Computed values

We ran DFT-r2SCAN on a neutral missing N atom (V_N) in ScZr2N3 (C2/m) and found that its net moment change per monovacancy (ΔM_vac) is 0.00 Bohr magnetons.
When a neutral missing O atom (V_O) in HgGa2O4 (Fd-3m) is calculated with DFT-r2SCAN, the net moment change per monovacancy (ΔM_vac) is 0.00 Bohr magnetons.
We ran DFT-r2SCAN on a neutral missing Pd atom (V_Pd) in Ti2Pd9Sb (P4/mmm) and found that its net moment change per monovacancy (ΔM_vac) is 0.00 Bohr magnetons.
We ran r2SCAN+rVV10 on a neutral Cu vacancy in CsLu3Cu2Te6 (P-3m1) and found that its net moment change per monovacancy (ΔM_vac) is 0.00 Bohr magnetons.